Simulation summary

SiH2(CH3)2(ads) → SiH2CH3(ads) + CH3(ads) on W(110) was studied in rev-vdW-DF2 (remark: it probably has a faster way to split), where its transition-state Si–C bond length for the bond being broken equals 2.42 Å, its TS imaginary mode frequency with a frozen slab (absolute value) equals 270 cm-1, its net atomic Bader charges summed over the adsorbate in the transition state equals -0.71 e and its ZPE difference between transition state and initial state equals -0.04 eV.